With r²SCAN+rVV10, we obtain for a free-standing (101) film of 8 cation layers cut from tetragonal (P42/nmc) ZrO2 (indexed on a 3.6 × 3.6 × 5.2 Å cell, with 4 H2O taken up on each face per 45 Å² cell) (remark: not checked against measurements) a spacing between cation layers 1 and 2 (counted from the surface, mean of both faces) of 2.992 Å, a spacing between cation layers 2 and 3 (counted from the surface, mean of both faces) of 2.970 Å, a spacing between cation layers 3 and 4 (counted from the surface, mean of both faces) of 2.965 Å and a spacing between cation layers 4 and 5 (counted from the surface, mean of both faces) of 2.965 Å.

Calculations on a free-standing (001) slab of monoclinic (P21/c) Hf0.5Zr0.5O2 with 6 cation layers (Hf/Zr alternating plane by plane, lateral cell relaxed, areas of the unrelaxed cut, unpassivated) with r²SCAN+rVV10 (remark: not checked against measurements; the film left that phase as it relaxed, and what it became depends on the search) yield a spacing between cation layers 1 and 2 (counted from the surface, mean of both faces) of 2.430 Å, a spacing between cation layers 2 and 3 (counted from the surface, mean of both faces) of 2.857 Å and a spacing between cation layers 3 and 4 (counted from the surface, mean of both faces) of 2.414 Å.

Calculations on a polar o-phase (Pca21) HfO2 (011) film with 12 layers of metal ions and vacuum on both sides (polar axis ∥ c, adsorbate-free) with r²SCAN+rVV10 (remark: not checked against measurements; it may have no barrier to the lower form; only metastable) yield a spacing between cation layers 1 and 2 (counted from the polarization's positive face) of 1.672 Å, a spacing between cation layers 2 and 3 (counted from the polarization's positive face) of 1.963 Å, a spacing between cation layers 3 and 4 (counted from the polarization's positive face) of 1.517 Å, a spacing between cation layers 4 and 5 (counted from the polarization's positive face) of 1.916 Å, a spacing between cation layers 5 and 6 (counted from the polarization's positive face) of 1.747 Å and a spacing between cation layers 6 and 7 (counted from the polarization's positive face) of 1.824 Å.